Calculated properties

## Sc3Zr2Co2 in C2/m
r²SCAN results
a-axis lattice constant: 11.04 Å
b lattice parameter: 3.260 Å
c-axis lattice parameter: 8.307 Å
density: 5.294 g/cc
average nearest-neighbor distance: 2.544 Å
conventional unit cell angle β: 114.0 deg

## trigonal Ga3AlN2P2 in P3m1, substitutional C on the N site (next to 1 Al and 3 Ga), 1 in 8
r²SCAN results
a-axis lattice constant: 3.497 Å
c-axis lattice parameter: 11.67 Å
average bond length at the dopant site (4 nearest neighbors): 2.016 Å
volumetric strain based on volume per atom: -0.484 %